Task: estimate the r2SCAN on r2SCAN+rVV10 geometries result for a C atom (bonded to O and Ru) of intact adsorbed tricarbonyl(1,3-cyclohexadiene)ruthenium on clean Cu(111) surface (coverage 1.14 per nm²) (remark: partly dissociated, with a bond stretched by over 18%; at best metastable, as a reacted form is lower).
Answer: Q_Bader of C (final state, incl. core-hole charge) 0.32 e

Task: estimate the r2SCAN on r2SCAN+rVV10 geometries result for a C atom (bonded to O and Co; C-O 1.17 Å, C-Co 1.74 Å; one of 2 alike) of intact adsorbed dicobalt hexacarbonyl tert-butylacetylene on clean (0001) face of Al2O3 in the alpha phase (coverage 0.73 per nm²) (remark: a bond of the surface opens; less sure, as electrons probably drifted into a level that the hole pulls down).
Answer: Q_Bader of C (final state, incl. core-hole charge) 0.32 e and change in adsorbate Bader electron population from the ground state to the core-hole state (overestimates electron transfer) 0.27